HSE06 on r2SCAN geometries gives a Ga atom (bonded to 4 O; 3.49 Å from the defect) at interstitial H (charge -1; as H on metal; nearest metals Zn at 1.7 Å, In at 1.9 Å, Zn at 3.0 Å, Ga at 3.3 Å and Ga at 3.5 Å) in amorphous InGaZnO4 of low density (5.53 g/cm³) (remark: such values missed their lab check; a learned potential made the glass; usually not the lowest form at this charge) a quadrupole interaction constant C_Q of the ⁷¹Ga nucleus of 25.0 MHz.